Calculated properties

Within PET-MAD-S 1.6 (machine-learned potential), the neutral titanium vacancy (V_Ti) (site 3 of 3) in Ti₃MoSi₄ [Pmmm] (-1.5% biaxial strain in the (010) plane of the ordered structure, 32-atom supercell, referenced to the pure elements) is found to have a formation energy of 1.72 eV.
Within DFT-PBEsol, Li2Pt [P6/mmm] is found to have a formation energy of -0.49 eV per atom.
Within TPSS, the neutral aluminum vacancy (V_Al) (site 2 of 3) in InAl₅Sb₆ [C222] (relative to the pure elements, supercell of 24 atoms) (remark: doubtful: it includes the strain energy of another functional's geometry) is found to have a formation energy of 2.28 eV.
Within DFT-PBE, the (100) surface of Ni2InSb [Pmn21] (5.7 Å film) is found to have a work function of 4.48 eV.
Fe₃CoB₄ [Amm2] was studied in DFT-PBEsol, where its density of states within about 0.4 eV of the Fermi level equals 0.753 states/eV per atom, its spin polarisation near the Fermi level equals -42.01 % and its largest spin moment on one atom equals 0.999 μB.
Within DFT-PBE, the CrNbC₂(112̄0) surface [P6̄m2] (7.3 Å thick) (remark: doubtful) is found to have a surface energy of 2.63 J/m².
Within DFT-PBEsol, the scheelite strontium tungsten oxide(001) surface [I4₁/a] (8.9 Å thick) is found to have an electron affinity of 2.83 eV.
Within PW91, the CoAuSi₂(010) surface [Pmn2₁] (16.4 Å thick) is found to have a density of states within about 0.2 eV of the Fermi level of 0.388 states/eV per atom.
Within DFT-r2SCAN, the (100) surface of Sc3Al2N5 [C2/m] (17.6 Å film) is found to have a mean distance to the nearest neighbour of 2.050 Å, a distance between the film's outermost nuclei of 16.51 Å and a shortest distance between two atoms of 1.847 Å.
Within r2SCAN+SOC, the ThPd(001) surface [Pnma] (8.7 Å thick) (remark: doubtful: it includes the strain energy of another functional's geometry) is found to have a surface energy of 1.48 J/m².
Within DFT (LDA), the tetragonal iron hemiboride(101) surface (6.4 Å thick) is found to have a net magnetic moment of 1.41 μB per atom.
Within r2SCAN+D3(BJ), the neutral magnesium vacancy (V_Mg) in beta-anhydrous magnesium chloride (biaxial ε_∥ = +1% on (0001), 27 atoms/cell) is found to have a net spin moment of the cell of 2 μB and a largest spin moment on one atom of 0.238 μB.
Within HSE06@PBE, the gamma-lithium metaborate(110) surface (6.0 Å thick) is found to have an electron affinity of 0.86 eV.
Within DFT (LDA), the (11-20) surface of Cd2Zn3S4Se [R3m] (5.9 Å film) is found to have an ionization potential of 5.97 eV.
Within SevenNet-l3i5 (machine-learned potential), a neutral zirconium-on-hafnium antisite defect (Zr_Hf) in HfZrN₂ [P3̄m1] (relative to the pure elements, supercell of 32 atoms) is found to have a formation energy of 0.17 eV.
Within PET-OMat-S (machine-learned potential), In3Ga3As4PSb [Pm] is found to have a longitudinal speed of sound in a polycrystal of 4.202 km/s, a transverse speed of sound in a polycrystal of 2.373 km/s and an elastic Debye temperature of 261.4 K.